wurtzite CuI [P63mc], Se substituting for I, 1 in 18 by PBE+D3(BJ) (remark: doubtful: it includes the strain energy of another functional's geometry) -> substitution energy 0.44 eV
Pt3ZnSO5 [Pm, #6] by WC (remark: doubtful: it includes the strain energy of another functional's geometry) -> mixing energy relative to Pt3ZnO6 and Pt3ZnS6 in the Cmmm structure 40.91 meV/atom
Pd6GeSi2 [P31m], neutral Si vacancy, 27-atom cell, from the pure elements by PET-MAD-S 1.6 (machine-learned potential) -> formation energy 1.38 eV
CrCo3Si4 [R3, #146], neutral missing Co atom (v_Co), 32-atom host supercell, chemical potentials taken from the elemental phases by r2SCAN (remark: doubtful: it includes the strain energy of another functional's geometry) -> formation energy 1.21 eV
TaMnB4 [R3m, #160], neutral missing B atom (v_B) (site 2 of 4), +1% biaxial (0001) strain, 24-atom supercell, elemental reference states by PET-OMat-S (machine-learned potential) -> formation energy 2.37 eV
Li2GeO3 [Cmc21, #36], (100) facet, 4.8 Å thin film by PBE+D3 -> E_vac − E_VBM 6.19 eV
RuCo3Ni2 [P3m1, #156] by PET-OMat-S (machine-learned potential) -> Hill-averaged shear modulus G_H 97.10 GPa, polycrystalline Young's modulus (Hill) 249.8 GPa, c11 345.7 GPa, c12 141.9 GPa, c13 110.5 GPa, c33 340.1 GPa
ScTlSe2 [R-3m, #166], (11-20) facet, 5.8 Å thin film by PBEsol -> electron affinity 3.88 eV